A Ga atom (bonded to 5 O; 3.53 Å from the defect) at an O vacancy holding one H (charge -1; as H on metal; the missing O was bonded to 2 In and 1 Ga; nearest metals In at 1.9 Å, In at 1.9 Å, Ga at 1.9 Å, In at 3.3 Å and Ga at 3.5 Å) in amorphous In-Ga-O with In:Ga = 1:2 was studied in HSE06 on r²SCAN geometries (remark: such values missed their lab check; a learned potential made the glass; metals trap two of the electrons, and in HSE06 such forms are almost never as stable as charge +1; the sign means little, as η is near 1), where its nuclear quadrupole coupling constant C_Q of ⁷¹Ga equals -13.3 MHz.
Within r2SCAN, a Ga atom (bonded to 4 O; 3.39 Å from the defect) at interstitial H (charge -1; as H on metal; nearest metals Zn at 1.6 Å, Zn at 1.8 Å, Ga at 2.8 Å, Zn at 2.9 Å and Zn at 2.9 Å) in amorphous Ga-Zn oxide (Ga:Zn = 1:1) (remark: such values missed their lab check; a learned potential made the glass; usually not the lowest form at this charge) is found to have a nuclear quadrupole coupling constant C_Q of ⁷¹Ga of 12.0 MHz and an EFG asymmetry parameter η of 0.69.
Within r2SCAN, a Ga atom (bonded to 4 O at 1.79 to 1.92 Å) (the higher in coupling of 2 such) in amorphous Ga-Zn-O with Ga:Zn = 2:1 (defect-free, melt-quenched sample 7) (remark: such values missed their lab check; a learned potential made the glass; the sign means little, as η is near 1) is found to have a nuclear quadrupole coupling constant C_Q of ⁷¹Ga of -20.3 MHz and an EFG asymmetry parameter η of 0.95.
Within LAK on r²SCAN geometries, a Ga atom (with a share of the trapped electrons; neighbours O at 1.85, 1.95 and 1.95 Å; nearest metal Ga at 2.46 Å; 6.24 Å from the defect) at interstitial H (charge -1; as a hydroxyl; nearest metals In at 2.7 Å, In at 2.9 Å, Ga at 3.1 Å, Ga at 3.2 Å and In at 3.2 Å) in a-In–Ga–Zn–O with cation ratio In:Ga:Zn = 1:2:1 (remark: such values missed their lab check; a learned potential made the glass; metals trap two of the electrons, and in HSE06 such forms are almost never as stable as charge +1; includes a lasting rearrangement of the glass) is found to have a nuclear quadrupole coupling constant C_Q of ⁷¹Ga of -26.0 MHz and an EFG asymmetry parameter η of 0.76.